When the (11$\bar{1}$) face of monoclinic AuPO$_{4}$ (gold(III) phosphate) (space group C2/c, no. 15) (O (out of PO$_{2}$) termination above PO (out of PO$_{2}$) and O) is calculated with r2SCAN, the E$_{CBM}$ − E$_{SS}$ (lowest unoccupied surface state) is 0.14 eV and the mean in-plane tensile surface stress is -0.6 N/m.

When a pair made of a Mg-on-Si substitution and a N-on-O substitution in α-quartz silica is calculated with HSE06 (remark: Mg_Si–N_O can rearrange into a lower defect; shallow levels aren't counted), the highest stable charge state is 2 e.

We ran r2SCAN with HSE06 band edges on a Hf-on-Cu antisite in monoclinic Cu$_{2}$HfSe$_{3}$ (space group C2/m, no. 12) (4i site at (0.04, 0, 0.16)) (remark: further charges may be stable) and found that its unpaired-electron count n$_{unp}$ at a net charge of +3 is 0.00, its unpaired-electron count n$_{unp}$ at a net charge of +2 is 1 and its unpaired-electron count n$_{unp}$ at a net charge of +1 is 2.

We ran r2SCAN on the (110) face of cubic Hf$_{3}$GeO$_{8}$ (space group P$\bar{4}$3m, no. 215) (HfGeO$_{4}$ termination above 2 O, from the bulk band edges) and found that its E$_{vac}$ − E$_{CBM}$ is 2.2 eV.

We ran r2SCAN+rVV10 on the (10$\bar{1}$4) face of rhombohedral Sb$_{2}$SeS$_{2}$ (space group R$\bar{3}$m, no. 166) (Sb termination above S) and found that its out-of-plane displacement of outer antimony atoms (positive away from the slab centre) is -0.60 Å.

We ran r2SCAN on the (001) face of orthorhombic Fe$_{2}$AlB$_{2}$ (space group Cmmm, no. 65) (a half layer of AlB$_{2}$ termination above 2 Fe) and found that its mean in-plane tensile surface stress is 2.4 N/m.

When rhombohedral NbSe$_{2}$ (niobium diselenide) (space group R3m, no. 160) is calculated with HSE06, the theoretical 1L band gap is 0.50 eV.

We ran r2SCAN on the (11$\bar{2}$0) face of rhombohedral CrGa (space group R$\bar{3}$m, no. 166) (2 Ga termination above 2 Cr) and found that its sphere-integrated magnetic moment of the topmost chromium atoms is 3.40 Bohr magnetons.

We ran r2SCAN on the (121) face of orthorhombic YNiO$_{3}$ (yttrium nickelate) (space group Pnma, no. 62) (4 O termination above O) and found that its mean in-plane tensile surface stress is 2.4 N/m.

When a pair made of a Cl-on-O substitution and an Y-on-Zr substitution in baddeleyite (zirconia) is calculated with HSE06 (remark: the host may rearrange around Cl_O–Y_Zr(+2)), the total magnetization for charge state q = +2 is 0 Bohr magnetons.

When a Nb-on-Zr substitution in tetragonal Zr$_{3}$TiO$_{8}$ (space group I$\bar{4}$2m, no. 121) (4d site at (0, 0.5, 0.25)) is calculated with HSE06 (remark: further charges may be stable), the (1+/0) defect level above the top of the valence band is 3.83 eV and the (1+/0) defect level below the bottom of the conduction band is 1.30 eV.

When the (100) face of tetragonal Ti$_{4}$TaC$_{5}$ (space group I4/m, no. 87) (TiC termination above TiC and TaC) is calculated with r2SCAN, the γ$_{surf}$ is 2.5 J/m².